DFT results

Compound; Symmetry; System; Functional; Remark; Result
baddeleyite-type HfO2; -; F incorporated on the O sublattice next to F incorporated on the O sublattice, S = 1/2 center of charge -1 and roughly C1 symmetry, on one O site coordinated by 3 Hf at 2.08 Å on average and another by 3 Hf at 2.08 Å on average; r2SCAN on HSE06 geometries; -; "total spin population on the F atoms 0.02 electrons; total spin population on the Hf atoms 0.66 electrons; total spin population on the O atoms 0.31 electrons"
wurtzite GaN; -; interstitial F next to the Ga vacancy, charge state -1, total spin 1/2, approximate point group C1; r2SCAN on HSE06 geometries; -; "total spin population on the F atoms 0.03 electrons; total spin population on the Ga atoms -0.02 electrons; total spin population on the N atoms 0.99 electrons"
monoclinic ZrO2; No. 14; O vacancy next to F incorporated on the O sublattice, S = 1/2 center of charge 0 and roughly C1 symmetry, on one O site coordinated by 4 Zr at 2.21 Å on average and another by 3 Zr at 2.09 Å on average; PBEsol on HSE06 geometries; -; "total spin population on the F atoms 0.04 electrons; total spin population on the O atoms 0.24 electrons; total spin population on the Zr atoms 0.72 electrons"
alpha-quartz SiO2; -; interstitial H next to F incorporated on the O sublattice, charge state -1, total spin 1/2, approximate point group C1; PBEsol on HSE06 geometries; this charge is never the stable one; "total spin population on the F atoms 0.04 electrons; total spin population on the H atoms 0.24 electrons; total spin population on the O atoms 0.22 electrons; total spin population on the Si atoms 0.50 electrons"
c-In2O3; -; interstitial F next to interstitial F, charge state -1, total spin 1/2, approximate point group C1; HSE06; -; "total spin population on the F atoms 0.06 electrons; total spin population on the In atoms -0.02 electrons; total spin population on the O atoms 0.96 electrons"